BaCuAs (space group P-6m2) / r2SCAN / E$_f$ -0.90 eV per atom
MnFe(PO$_4$)$_2$ (space group Pmc2$_1$) / r2SCAN+U / E$_f$ -2.26 eV per atom
Sm$_2$WSiO$_8$ (space group I-4m2) / r2SCAN / E$_f$ -3.16 eV per atom
Sr$_6$N$_3$H$_2$Br (space group P-3m1) / r2SCANh / E$_f$ -1.00 eV per atom
PdCu$_6$Zn (space group P4/mmm) / r2SCAN / E$_f$ -0.12 eV per atom
LiNiSi$_2$ (space group Cmcm) / r2SCAN / E$_f$ -0.40 eV per atom
BaBe$_2$Si$_2$ (space group I4/mmm) / PBE / E$_f$ -0.11 eV per atom
Al$_3$MoO$_6$ (space group Pna2$_1$) / r2SCAN+U / E$_f$ -2.97 eV per atom
RbAuTe (space group Pmma) / PBE / E$_f$ -0.69 eV per atom
Na3Sb7 (space group P63mc), no spin / r2SCAN / E$_f$ -0.21 eV per atom
trirutile-type LiMgFeF$_6$ (space group P4$_2$nm) / PBE+U / E$_f$ -3.16 eV per atom
OsCuAl2 (space group Cmme) / r2SCAN / E$_f$ -0.40 eV per atom